{"formula": "barium cerium chromium oxide (Ba₂CeCrO₆)", "sg": "I4/mmm", "xc": "r2SCAN+U", "formation energy [eV atom⁻¹]": -3.03}